At the r2SCAN+rVV10 with HSE06 band edges level, a CsCl-type HoHg (110) contact on trigonal MgCl$_{2}$ (0001) (remark: this method failed a lab check: a barrier's change between two metals on one substrate; 4f levels left out) shows an electron barrier of 0.97 eV and a hole barrier of 6.03 eV. According to r2SCAN+rVV10 with HSE06 band edges, a hexagonal Ru (10$\bar{1}$0) contact on tetragonal SnF$_{4}$ (001) (remark: this method failed a lab check: a barrier's change between two metals on one substrate) has an electron barrier of 0.01 eV and a hole barrier of 5.53 eV. At the HSE level, Pd dopant on the interfacial Co site of the CoSi$_{2}$(001)/Si(001) contact, sevenfold interface structure (1.69×10¹⁴ cm⁻²) (remark: an idealized interface; the same calculation in r2SCAN failed its lab check) shows an electron barrier of 0.62 eV and a hole barrier of 0.53 eV. According to r2SCAN+rVV10 with HSE06 band edges, the BN (110) (zinc blende structure)/Rh (111) interface has an electron barrier of 3.28 eV.